crystal, case, theory, remark, isotropic ⁶⁹Ga hyperfine coupling a [MHz], axial ⁶⁹Ga hyperfine coupling b (A∥ = a + 2b) [MHz]
GaN, "N–Mn defect pair (Nᵢ–Mn_Ga), charge -1, spin 2, about Cs symmetry, nucleus: Ga with 4 N at 1.85 to 1.94 Å, 3.36 Å from the atom with the most spin, mean of 2 alike", DFT-HSE06, the isotropic part lacks core polarization, 14.0, 0.99